First-principles data

orthorhombic praseodymium indium oxide PrInO3(120) surface (Pnma)
functional: r2SCAN
surface energy: 1.40 J/m²

CaFe2O4-type BaDy2O4(302) surface
functional: r2SCAN
surface energy: 1.15 J/m²

orthorhombic strontium lanthanum oxide Sr2La2O5(110) surface (Cmce)
functional: r²SCAN+rVV10
surface energy: 1.12 J/m²

hexagonal Lu3Ni2Ga4 intermetallic (P-6), (11-21) surface plane, spin-unpolarized
functional: r2SCAN
surface energy: 1.45 J/m²